Simulation summary

| Crystal | Space group | Theory | Result |
|---|---|---|---|
| LaMg9Zn2 | I41/amd | r²SCAN | partial DOS of La 5d states at EF per eV and La atom 1.54; partial DOS of La 4f states at EF per eV and La atom 0.11; partial DOS of Zn 3d states at EF per eV and Zn atom 0.004 |
| Sn2PdRhBa | I-4m2, no. 119 | r²SCAN | density of states at the Fermi energy 0.63 per eV per atom |